Calculated properties

Compound & Symmetry & Functional & Remark & Result & measured \\
\hline
Ca9P & P-3m1 & r2SCAN meta-GGA & - & largest atom-resolved magnetic moment 0.06 μB; magnetization 0.03 T; modulus of the electron spin polarization P(E_F) 8 % & - \\
Ti2Fe3Sn & P-3m1 & r2SCAN meta-GGA & - & largest atom-resolved magnetic moment 2.55 μB; magnetization 0.60 T; modulus of the electron spin polarization P(E_F) 29 %; energetic preference for ferromagnetism over the lowest-lying alternative ordering 42 meV per magnetic atom & - \\
CaOsCuH6 & R3m & r2SCAN meta-GGA & - & largest atom-resolved magnetic moment 0.32 μB; magnetization 0.14 T; modulus of the electron spin polarization P(E_F) 100 %; energetic preference for ferromagnetism over the lowest-lying alternative ordering 16 meV per magnetic atom & - \\
ordered Sr0.2Ca0.8 & P63/mmc & r²SCAN+rVV10 & - & largest atom-resolved magnetic moment 0.10 μB; magnetization 0.03 T; modulus of the electron spin polarization P(E_F) 32 %; energetic preference for ferromagnetism over the lowest-lying alternative ordering 13 meV per magnetic atom & - \\
Ba2NpS6 & I-4m2 & r2SCAN meta-GGA & the magnetic order is undecided & largest atom-resolved magnetic moment 2.94 μB; magnetization 0.15 T; energetic preference for ferromagnetism over the lowest-lying alternative ordering 0.0 meV per magnetic atom & - \\
Mn2FeCoNi & Cmmm & r2SCAN meta-GGA & - & largest atom-resolved magnetic moment 3.63 μB; magnetization 0.00 T; modulus of the electron spin polarization P(E_F) 0.0 %; energetic preference for ferromagnetism over the lowest-lying alternative ordering -84 meV per magnetic atom & - \\
rhombohedral perovskite lanthanum manganite & - & r2SCAN meta-GGA & - & largest atom-resolved magnetic moment 3.39 μB; magnetization 0.78 T; modulus of the electron spin polarization P(E_F) 100 %; energetic preference for ferromagnetism over the lowest-lying alternative ordering 57 meV per magnetic atom & LaMnO3 (orthorhombic, Pnma): ordered moment 3.7 μB (for Mn, 4.2 K) \\
La3Y3Ir2 & P21/m & r2SCAN meta-GGA & - & largest atom-resolved magnetic moment 0.07 μB; magnetization 0.05 T; modulus of the electron spin polarization P(E_F) 6 % & - \\
half-Heusler TiRuSb & F-43m & r2SCAN meta-GGA & - & largest atom-resolved magnetic moment 0.55 μB; magnetization 0.18 T; modulus of the electron spin polarization P(E_F) 48 %; energetic preference for ferromagnetism over the lowest-lying alternative ordering 15 meV per magnetic atom & - \\
LiTiO2 & Fddd & r²SCAN+U & - & largest atom-resolved magnetic moment 0.65 μB; magnetization 0.00 T; energetic preference for ferromagnetism over the lowest-lying alternative ordering -33 meV per magnetic atom & - \\
U4NiGa12 & Im-3m & r2SCAN meta-GGA & - & largest atom-resolved magnetic moment 2.29 μB; magnetization 0.00 T; modulus of the electron spin polarization P(E_F) 0.0 %; energetic preference for ferromagnetism over the lowest-lying alternative ordering -69 meV per magnetic atom & - \\
FeSi2 & P4/mmm & r2SCAN meta-GGA & the magnetic order is undecided & largest atom-resolved magnetic moment 0.18 μB; magnetization 0.05 T; modulus of the electron spin polarization P(E_F) 73 %; energetic preference for ferromagnetism over the lowest-lying alternative ordering 0.0 meV per magnetic atom & - \\